First-principles data

tetragonal MgZnTe2 (I-42d), under biaxial strain of -0.5% in the (110) plane / HSE06 hybrid DFT / computed smallest valence-to-conduction band gap at the same k-point 2.711 eV / strain-induced change in total energy 0.358 meV/atom / mean in-plane normal stress in the tension-positive convention -0.366 GPa
KLa2NbO6 (C2/m), +2% biaxial strain in the (001) plane / r2SCAN+SOC / computed smallest valence-to-conduction band gap at the same k-point 4.273 eV